Computed values

Task: estimate the r2SCAN+D3(BJ) result for SeS [P1] (biaxially strained by +1.5% in the (010) plane) (remark: doubtful: it relaxed to a cell whose proportions differ from the given one's by over 8%).
Answer: E(ε) − E(0) 1.975 meV/atom and average in-plane stress (σ$_{xx}$ + σ$_{yy}$)/2 (tensile > 0) 0.817 GPa

Task: estimate the r2SCAN result for Cu2InAlSe4 [I-4] (+0.75% biaxial strain in the (001) plane).
Answer: E(ε) − E(0) 0.585 meV/atom and average in-plane stress (σ$_{xx}$ + σ$_{yy}$)/2 (tensile > 0) 0.534 GPa

Q: What does GFN1-xTB (tight binding) give for SiGe [P$\bar{3}$m1] (biaxially strained by +1.5% in the (0001) plane)?
A: The E(ε) − E(0) is 5.224 meV/atom and the average in-plane stress (σ$_{xx}$ + σ$_{yy}$)/2 (tensile > 0) is 2.377 GPa.

Task: estimate the PBEsol+D3 result for B$_2$AsSb [P$\bar{4}$m2] (-2.25% [001] uniaxial strain, lateral dimensions fixed).
Answer: E(ε) − E(0) 5.723 meV/atom and uniaxial tensile stress (negative in compression) -5.269 GPa

Q: What does EAM (force field) give for Nb [Im-3m] (+1% biaxial strain in the (001) plane)?
A: The E(ε) − E(0) is 2.385 meV/atom and the average in-plane stress (σ$_{xx}$ + σ$_{yy}$)/2 (tensile > 0) is 2.039 GPa.

Task: estimate the PBEsol result for Li$_2$NaInCl$_6$ [R3] (biaxially strained by -0.8% in the (10$\bar{1}$0) plane).
Answer: E(ε) − E(0) 0.397 meV/atom and average in-plane stress (σ$_{xx}$ + σ$_{yy}$)/2 (tensile > 0) -0.370 GPa

Task: estimate the PBEsol result for Li$_2$PbGeS$_3$Se [Cm] (+2% equibiaxial strain in (010), other strain components zero).
Answer: E(ε) − E(0) 4.775 meV/atom and average in-plane stress (σ$_{xx}$ + σ$_{yy}$)/2 (tensile > 0) 1.691 GPa

Task: estimate the PBEsol result for Sr3PbSe4 [P4/mmm] (-1% biaxial strain in the (001) plane).
Answer: E(ε) − E(0) 2.381 meV/atom and average in-plane stress (σ$_{xx}$ + σ$_{yy}$)/2 (tensile > 0) -1.332 GPa